DFT results

Within CHGNet 0.3.0 (machine-learned potential), monoclinic Na2CrFeF6 in C2/m is found to have a min. optical phonon freq. at Γ (imag. as negative) of -236.9 1/cm. Within PET-MAD-S 1.6 (machine-learned potential), filled skutterudite LaRu4P12 (under uniaxial strain of +1% in the [001] direction) is found to have a ΔE vs. the undeformed cell of 1.248 meV/atom and a uniaxial stress (tension positive) of 2.529 GPa. trigonal CoPdCu in P-3m1 (under biaxial strain of +0.75% in the (0001) plane) was studied in WC, where its magnetization M equals 0.65 μ_B/atom. monoclinic ordered PtRuGe0.5Si1.5 in Pm (under biaxial strain of -3% in the (001) plane) was studied in PET-OMAD-S (machine-learned potential), where its mean atomic volume equals 13.8 Å³ per atom. cubic Li8S3O in Pm-3m (under biaxial strain of +2.25% in the (001) plane) was studied in PBEsol+D3(BJ), where its mean atomic volume equals 13.3 Å³ per atom. Within DFT (PBEsol), tetragonal TiZrCN in P4/mmm (under uniaxial strain of -1.5% in the [100] direction) is found to have a density of states N(E) averaged over approximately E_F ± 0.2 eV of 0.320 states/eV per atom, a Fermi velocity averaged over the Fermi surface of 6.253 10⁵ m/s, a ΔE vs. the undeformed cell of 3.292 meV/atom and a uniaxial stress (tension positive) of -6.387 GPa. Within r2SCAN meta-GGA, TiCu in Amm2 (-3% uniaxial strain along [100], other dimensions held) is found to have a calculated E_g of 0.00 eV. tetragonal ordered Ta0.5Nb0.5Se4 in P422 (under biaxial strain of +1.6% in the (001) plane) was studied in PET-OMAD-S (machine-learned potential), where its mean atomic volume equals 22.6 Å³ per atom.